Calculated properties

BeZnSi2As4 (No. 82)
functional: HSE06
lattice constant a: 7.727 angstrom
unit cell dimension b: 10.81 angstrom
cell length c: 5.463 angstrom
ρ_calc: 4.429 g/cc
⟨dNN⟩: 2.317 angstrom

ordered MgS0.5Se0.5 (No. 59)
functional: r2SCAN
lattice constant a: 3.763 angstrom
unit cell dimension b: 5.337 angstrom
cell length c: 7.543 angstrom
ρ_calc: 3.500 g/cc
⟨dNN⟩: 2.620 angstrom

ordered Rb0.5K0.5BaP (No. 115)
functional: HSE06
lattice constant a: 5.450 angstrom
cell length c: 7.705 angstrom
ρ_calc: 3.346 g/cc
⟨dNN⟩: 3.330 angstrom

Ti2Rh (I4/mmm), -3% uniaxial strain along [001]
functional: r2SCAN
lattice constant a: 3.076 angstrom
cell length c: 9.516 angstrom
ρ_calc: 7.325 g/cc
⟨dNN⟩: 2.666 angstrom
shortest Rh–neighbor distance in the first coordination shell: 2.666 angstrom
maximum distance from Rh to its first-shell neighbors: 2.666 angstrom
measured: unstrained Ti2Rh (MoSi2 type, I4/mmm): a = 3.078, c = 9.882 Å; unstrained Ti2Rh (phase not stated): density 6.76 g/cm³